DFT results

DFT (PBE) run on potassium hexahydridoplatinate [Fm-3m, No. 225] finished: volume = 15.2 Å³/atom
DFT (PBE) run on AgBr2Cu [P3m1, No. 156], +1% biaxial strain parallel to (0001) finished: mean electron mass = 0.15 m_e
DFT (PBE) run on thallium gallium telluride [I4/mcm, No. 140], -3% uniaxial strain parallel to [001] finished: energy relative to the unstrained cell = 4.831 meV/atom, uniaxial stress, positive in tension = -1.592 GPa
WC run on L21 CuNi2Sn finished: density of states within about 0.2 eV of the Fermi level = 0.539 states/eV per atom, mean Fermi velocity = 6.231 10⁵ m/s